First-principles data

When MnNi15Ge4 [P4/mmm, No. 123] (gap: HSE06) is calculated with Meep, on r2SCAN, the two-pitch best-focus delta of the mask is 8.0 nm and the contrast of the reticle's dense line/space pattern is 94.2 %.
We ran linear response in r2SCAN on Ti5B6 [Cmmm, No. 65] and found that its electron-phonon interaction constant λ is 0.24.
We ran r2SCAN+rVV10 on CsAuSiS3 [C2/m, No. 12] and found that its formation energy per atom is -0.93 eV per atom.
When YAlO3 [Pnma, No. 62] is calculated with PBE0, of the electrons alone, at long wavelengths, the Δn is 0.025 and the index of refraction (n) is 1.921. Experiment gives it a size of the birefringence of 0.017 (single crystal, at 589 nm) and a refractive index of 1.938 (at 589 nm).
When Sm8Sb3O8 [C2/m, No. 12] is calculated with r2SCAN meta-GGA, the cell volume per atom is 20.3 Å³/atom.
We ran r2SCAN meta-GGA on In3AlAs4(331) surface [P-43m, No. 215] (remark: may be polar) and found that its E_surf is 0.82 J m-2.
We ran r2SCAN, with independent particles on Pd2TiIn [Fm-3m] and found that its k (film, λ = 365 nm) is 2.45 and its real part of the film's complex refractive index at 365 nm is 3.24.
When CrCoSi [Pnma] is calculated with HSE06 hybrid DFT, the calculated E_g^dir is 0.90 eV.
We ran r2SCAN+U on melilite-type Ba2MnSi2O7 and found that its bulk modulus is 88 GPa.
When HfSiAs [P4/nmm] is calculated with Meep, on r2SCAN, the WGP extinction ratio at 248 nm is 37.2 dB and the optical transmission through the wire-grid polarizer (WGP) at 248 nm is 44 %.
We ran AMSET without the carriers' screening of phonons (r2SCAN's bands fitted to HSE06's, with spin-orbit coupling) on Mg2Mo3O8 [P63mc] and found that its fraction of electron scattering due to polar phonons in the pure crystal at 900 K is 93 %, its n-type power factor anisotropy at 900 K (AMSET, best-axis peak over worst-axis value at the same doping) is 9.1, its maximum n-type power factor along the best axis at 900 K (AMSET) is 1.9 μW/(cm K²), its AMSET n-type conductivity at 900 K for n = 10¹⁹ cm⁻³ is 0.00 S/cm and its electron mobility at n = 10¹⁹ cm⁻³ and 900 K (AMSET) is 0.0 cm² V⁻¹ s⁻¹.
We ran the Boltzmann equation for a metal (r2SCAN, scaled by Ziman's formula, with PBEsol's spin-orbit correction) on HfNbC2 [R-3m] and found that its ρ_ph(77 K) from Ziman's formula (r2SCAN, with any SOC correction) is 2.25 μΩ cm.
We ran r2SCAN+rVV10 on ScSbS3 [P21/m, No. 11] and found that its r2SCAN BTE mean free path Λ_50 at 50% thermal conductivity accumulation at 300 K is 64.3 nm and its four-phonon contribution to the total scattering rate of heat-carrying phonons at 300 K (BTE, r2SCAN) is 4.3 %.
We ran r2SCAN meta-GGA on YZrGa3 [Cmcm, No. 63] and found that its cell volume per atom is 20.1 Å³/atom.
When Ni5Si3 [P63/mcm, No. 193] is calculated with r2SCAN meta-GGA, the bulk modulus is 188 GPa.
When NiRu3 [P63/mmc, No. 194] is calculated with G0W0@r2SCAN, the inelastic lifetime τ of 2 eV electrons in the G0W0 approximation is 3.7 fs, the electron λ_inel (2 eV, G₀W₀) is 2.07 nm, the electron λ_inel (5 eV, G₀W₀) is 1.8 nm, the τ_h at 2 eV (G₀W₀) is 5.4 fs and the hole IMFP at 2 eV (G0W0) is 1.4 nm.
We ran strained cells' levels (r2SCAN, without spin-orbit coupling) on Ga4SnSb2Te [I-42m] and found that its deformation potential constant for holes is 1.9 eV.
When CaPdIn [Pnma, No. 62] is calculated with r2SCAN meta-GGA, the product λ⟨ω²⟩ of EPC constant and mean square phonon frequency in r2SCAN, with any SOC correction is 52 meV² and the logarithmically averaged phonon energy ħω_log is 10.5 meV.
When Sc4GeTe4 [P-3m1, No. 164] is calculated with r2SCAN+D4, the cell volume per atom is 26.9 Å³/atom.
When Ta7Mo [P4/mmm] is calculated with r2SCAN+rVV10, the plasma frequency anisotropy ω_p,mid/ω_p,max along the principal axes is 1, the fraction of incident solar radiation absorbed by a flat surface is 33 %, the visible light transmission (VLT) at 10 nm film thickness is 33 %, the localized surface plasmon resonance quality factor −ε_1/ε_2 at 1064 nm is 2.85, the R at 1064 nm is 90 % and the polarised reflectance contrast ΔR at 1064 nm is 1 points.
When Ba4In2Te2S5(100) surface [P4/mbm, No. 127] is calculated with r2SCAN+rVV10, the ionization energy is 5.10 eV.
When V3N2 [R-3c, No. 167] is calculated with r2SCAN meta-GGA, the shear modulus is 137 GPa and the Young's modulus E is 356 GPa.
We ran r2SCAN meta-GGA on InIrO4 [P21/c, No. 14] and found that its ρ is 8.74 g/cm³, its formation energy ΔE_cp relative to the most competing phases is 24 meV atom⁻¹, its cohesive energy is 4.70 eV per atom and its N(E_F) is 0.16 per eV per atom.
When LiTaO3(01-18) surface [R-3c, No. 167] is calculated with r2SCAN meta-GGA, the E_surf is 1.23 J m-2.